Calculated properties

A Ce atom occupying an In lattice site in InAl$_{3}$P$_{4}$ (space group P-43m, #215) (chemically ordered alloy, growth conditions giving the lowest formation energy, Δμ(Ce) = -2.81 eV, Δμ(In) = 0 eV with respect to elemental Ce and In) was studied in r2SCAN with HSE06 band edges (remark: not converged with the cell's size; not checked against measurements), where its ΔE$_{f}$(q = +2) with the Fermi energy at the VBM equals 2.31 eV and its ΔE$_{f}$(q = -1) with the Fermi energy at the VBM equals 5.31 eV.
Within r2SCAN+rVV10 with HSE06 band edges, Sr on Cd's site in wurtzite CdS (space group P63mc) (in the growth that favours it most, with chemical potentials relative to the elements of -4.94 eV for Sr and -1.57 eV for Cd) (remark: not checked against measurements) is found to have a ΔE$_{f}$(q = 0) with the Fermi energy at the VBM of 1.01 eV.
Within r2SCAN+rVV10 with HSE06 band edges + a hydrogenic model with r2SCAN's band mass, a Sc atom occupying a Cd lattice site in zincblende CdTe (space group F-43m, #216) (at the chemical-potential limit giving the lowest formation energy, Δμ(Sc) = -2.06 eV, Δμ(Cd) = 0 eV (elemental references)) (remark: not checked against measurements) is found to have a ΔE$_{f}$(q = 0) with the Fermi energy at the VBM of 1.31 eV.
Within r2SCAN+rVV10 with HSE06 band edges + a polaron self-interaction correction, a Rh atom occupying an As lattice site in α-As$_{2}$Se$_{3}$ (Wyckoff site 4e with 3 Se neighbors at an average distance of 2.42 Å, under the growth conditions most favorable to the defect, Δμ_Rh = -1.73 eV and Δμ_As = -0.34 eV relative to the elemental phases) (remark: not checked against measurements) is found to have a ΔE$_{f}$(q = +1) with the Fermi energy at the VBM of 1.66 eV.
Interstitial Al in ZrSiO$_{4}$ (space group I4$_{1}$/amd, #141) (under the most favourable growth conditions for the dopant, Δμ_Al = -1.3 eV relative to the elemental phase) was studied in r2SCAN with HSE06 band edges (remark: a lower state may be missing; not checked against measurements), where its ΔE$_{f}$(q = +2) with the Fermi energy at the VBM equals -3.44 eV, its ΔE$_{f}$(q = +1) with the Fermi energy at the VBM equals 1.06 eV and its ΔE$_{f}$(q = 0) with the Fermi energy at the VBM equals 6.64 eV.
A vanadium atom occupying an In lattice site in InAlP$_{2}$ (space group P-4m2, #115) (at the chemical-potential limit giving the lowest formation energy, Δμ(V) = -1.72 eV, Δμ(In) = -0.63 eV (elemental references)) was studied in r2SCAN with HSE06 band edges (remark: not checked against measurements), where its ΔE$_{f}$(q = +2) with the Fermi energy at the VBM equals 1.44 eV, its ΔE$_{f}$(q = +1) with the Fermi energy at the VBM equals 1.13 eV, its ΔE$_{f}$(q = 0) with the Fermi energy at the VBM equals 1.44 eV, its ΔE$_{f}$(q = -1) with the Fermi energy at the VBM equals 3.23 eV, its ΔE$_{f}$(q = -2) with the Fermi energy at the VBM equals 5.89 eV and its ΔH$_{f}$ (E$_{F}$ = E$_{VBM}$ + E$_{g}$/2) equals 1.44 eV.
Within r2SCAN+rVV10 with HSE06 band edges, a Si atom occupying a S lattice site in B1 PbS (at the chemical-potential limit giving the lowest formation energy, Δμ(Si) = 0 eV, Δμ(S) = -1.34 eV (elemental references)) (remark: not checked against measurements) is found to have a ΔE$_{f}$(q = -1) with the Fermi energy at the VBM of 2.58 eV, a ΔE$_{f}$(q = -2) with the Fermi energy at the VBM of 2.74 eV and a ΔH$_{f}$ (E$_{F}$ = E$_{VBM}$ + E$_{g}$/2) of 1.93 eV.
Interstitial Ru in Al2SbAs (space group P-4m2) (an ordered alloy, in the growth that favours it most, with chemical potentials relative to the elements of -1.3 eV for Ru) was studied in r2SCAN+rVV10 with HSE06 band edges (remark: a lower state may be missing; not checked against measurements), where its ΔE$_{f}$(q = +2) with the Fermi energy at the VBM equals 2.05 eV, its ΔE$_{f}$(q = +1) with the Fermi energy at the VBM equals 2.33 eV, its ΔE$_{f}$(q = 0) with the Fermi energy at the VBM equals 3.21 eV, its ΔE$_{f}$(q = -1) with the Fermi energy at the VBM equals 4.84 eV, its ΔE$_{f}$(q = -2) with the Fermi energy at the VBM equals 6.54 eV and its ΔH$_{f}$ (E$_{F}$ = E$_{VBM}$ + E$_{g}$/2) equals 3.00 eV.